formula; system; functional; remark; nuclear quadrupole coupling constant C_Q of ¹⁷O [MHz]
low-density a-InGaZnO₄ (ρ = 5.24 g/cm³); "O atom (bonded to 1 Ga and 2 Zn; 2.94 Å from the defect) at an O vacancy holding one H (charge +1; as H on metal; the missing O was bonded to 2 Ga and 1 Zn; nearest metals Ga at 1.8 Å, Ga at 1.9 Å, Zn at 2.6 Å, Zn at 3.0 Å and Zn at 3.2 Å)"; HSE06 on r²SCAN geometries; "such values missed their lab check; a learned potential made the glass"; 3.52